Simulation summary

Within r²SCAN+rVV10, KH₂S₃ (space group P-1, #2) is found to have a depth of the self-trapped hole's level of 1.66 eV and a hole self-trapping energy of 0.75 eV.